DFT results

Q: What does DFT-r2SCAN give for Si: silicon with 3 N added, in charge state +1, structure baadb1?
A: The relative energy (starting structure = 0) is -0.85 eV.

Q: What does PBEsol give for WS2: monolayer WS2 with 1 S and 3 H added, structure 95a3ee?
A: The relative energy (starting structure = 0) is -2.67 eV.

Q: What does PBEsol give for HfO2: monoclinic HfO2 with 2 N added and 1 O removed, in charge state −2, structure e32e8a?
A: The relative energy (starting structure = 0) is -2.25 eV.

Task: estimate the DFT-r2SCAN result for SiO2: α-quartz with 1 O and 3 H added, and 1 Si removed, structure 9367d2.
Answer: relative energy (starting structure = 0) -11.82 eV

Q: What does PBEsol give for SiC: 4H-SiC with 2 Al and 1 C added, and 3 Si removed, in charge state −2, structure 73a16c?
A: The relative energy (starting structure = 0) is 0.11 eV.

Task: estimate the PBEsol result for Ru: the Ru(0001) surface with 1 C and 3 O added, structure 3d4308.
Answer: relative energy (starting structure = 0) -0.40 eV

Task: estimate the PBEsol result for AlN: AlN with 1 B, 1 Sc and 1 H added, and 2 Al removed, in charge state −1, structure 92ac63.
Answer: relative energy (starting structure = 0) -1.32 eV

Q: What does PBEsol give for TiN: the TiN(001) surface with 2 Al added and 1 N removed, structure 03ae83?
A: The relative energy (starting structure = 0) is 1.08 eV.

Task: estimate the PBEsol result for Al2O3: α-Al2O3 with 1 Al and 1 H added, in charge state +2, structure c6bc84.
Answer: relative energy (starting structure = 0) -2.94 eV

Q: What does PBEsol give for WSe2: monolayer WSe2 with 2 O and 1 H added, and 1 Se removed, structure 0e02e1?
A: The relative energy (starting structure = 0) is -0.26 eV.

Q: What does PBEsol give for Ge: the Ge(001) surface with 3 P and 3 H added, structure 1bff27?
A: The relative energy (starting structure = 0) is 0.16 eV.

Q: What does PBEsol give for InP: InP with 1 Si and 2 H added, and 2 In removed, structure 032d8b?
A: The relative energy (starting structure = 0) is -0.10 eV.